Computed values

Crystal	Symmetry	Functional	Result
(11-23)-oriented rhombohedral Li4Zn3S5 surface	No. 160	r2SCAN	surface energy 0.59 J m⁻²
Zn3Ge7P6	I-43m	HSE06	magnetization M 0.00 μB/atom
monoclinic NaCa5Nb6O19	No. 5	r2SCAN	magnetization M 0.00 μB/atom
cubic KLa2Sb3O11	No. 201	r2SCAN	density ρ 6.28 g/cc; cohesive energy 5.08 eV/atom
Os2GeSi2	Pbcn	PBEsol	K0 227 GPa
NbIrSn	F-43m	HSE06	computed Eg^dir 1.80 eV
CsZr8W44Bi8	P4/mmm	PBEsol	ΔEf -0.06 eV/atom
Ba2Sc8In2Si2O3	I4/mmm	r2SCAN	magnetization M 0.00 μB/atom